DFT results

Ga₂S₃ (Cc) (at the lattice parameters of Ga₂Se₃) was studied in PBE0@PBE, where its computed direct band gap equals 3.114 eV. When unstrained Ga2S3 (α, monoclinic, Cc) is measured, the optical gap is 3.44 eV.